{"compound": "trigonal SbI₃", "system": "freestanding sheet, 2 monolayers", "method": "PBE+D3(BJ)", "hole mass (harmonic mean over directions) [m_e]": 2.303}
{"compound": "ordered Hf₀.₂₅Zr₀.₇₅N", "space_group": "P3̄m1", "method": "DFT-PBEsol", "density of states within about 0.4 eV of the Fermi level [states/eV per atom]": 0.258}
{"compound": "ordered InP₀.₅As₀.₅", "space_group": "P4̄m2", "method": "DFT-r2SCAN", "volume [Å³/atom]": 27.1}
{"compound": "ordered Sc₀.₄In₀.₂Al₀.₄N", "space_group": "R3̄m", "system": "point defect Mg_{Sc}, dopant: Mg, 25%", "method": "DFT-PBEsol", "lattice constant a [Å]": 3.080, "lattice constant c [Å]": 37.49, "mean distance from the doped site to its 6 nearest neighbours [Å]": 2.221, "change in volume per atom [%]": -0.751}
{"compound": "Ti₂CN", "space_group": "Pmmn", "system": "point defect S_{N}, 1 out of 8", "method": "SevenNet-0 (machine-learned potential)", "substitution energy [eV]": 1.58}
{"compound": "CsCl-type CoSi", "method": "DFT-PBEsol", "lattice constant a [Å]": 2.761, "density [g/cm³]": 6.862, "mean distance to the nearest neighbour [Å]": 2.392, "shortest distance between two atoms [Å]": 2.392, "measured": "CoSi (FeSi type, P213): density = 6.571 g/cm³ (X-ray)"}
{"compound": "AgInSe₂(100) surface", "space_group": "P4/nmm", "system": "3.9 Å thick layer", "method": "DFT-r2SCAN", "density of states within about 0.2 eV of the Fermi level [states/eV per atom]": 0.162}
{"compound": "Cu₂PBr(112̄0) surface", "space_group": "R3m", "system": "7.3 Å thick layer", "method": "DFT-PBE", "remark": "doubtful: the cells may differ in a second way, such as a distortion that only some of them made, so their differences needn't come from the stated change", "density of states within about 0.2 eV of the Fermi level [states/eV per atom]": 0.146}
{"compound": "Te₅Se", "space_group": "C2", "method": "r2SCAN+rVV10", "calculated smallest direct gap [eV]": 0.428}
{"compound": "W2MoSi6", "space_group": "C2/m", "method": "SevenNet-0 (machine-learned potential)", "volume [Å³/atom]": 13.7}
{"compound": "MgCu2", "space_group": "Fd-3m", "system": "Pt substituting for Cu, 1 in 16", "method": "PW91", "density of states within about 0.4 eV of the Fermi level [states/eV per atom]": 0.370}
{"compound": "Bi₂S₃", "space_group": "R3̄m", "system": "freestanding sheet, 2 monolayers", "method": "PBE+D3(BJ)", "electron affinity [eV]": 5.31}
{"compound": "ordered Ga₀.₅Al₀.₅As", "space_group": "P3m1", "system": "point defect Zn_{Al} (site 3 of 3), 1 out of 9", "method": "DFT-r2SCAN", "lattice constant a [Å]": 3.991, "lattice constant c [Å]": 19.81, "mean distance from the doped site to its 4 nearest neighbours [Å]": 2.448, "change in volume per atom [%]": -0.180}
{"compound": "B₃N₂P", "space_group": "R32", "system": "point defect Si_{N} (site 2 of 2), 1 out of 12", "method": "PBE+D3(BJ)", "substitution energy [eV]": 2.75}
{"compound": "ordered MnSb₀.₂₅As₀.₇₅", "space_group": "P6̄m2", "method": "DFT-r2SCAN", "density of states within about 0.4 eV of the Fermi level [states/eV per atom]": 0.450, "spin polarisation near the Fermi level [%]": 4.29, "largest spin moment on one atom [μB]": 3.580}
{"compound": "Au₂PbP₂", "space_group": "Cmcm", "method": "DFT-PBEsol", "energy of formation [eV/atom]": -0.15}